First-principles data

| Compound | Functional | Nearest-neighbour distance to Si at the saddle point for the most facile hop [Å] | hTS of the easiest hop (zero at the clean surface's outermost atom) [Å] | net atomic charge from Bader analysis at the saddle of the easiest hop [e] | Unsigned Hirshfeld spin moment of the adatom in the transition state for the easiest hop [μ_B] |
|---|---|---|---|---|---|
| adsorbed Au monomer on Si(100)-(2×1) with one H at each end of every surface dimer | r2SCAN+rVV10 | 2.45 | 0.10 | -0.58 | 0.43 |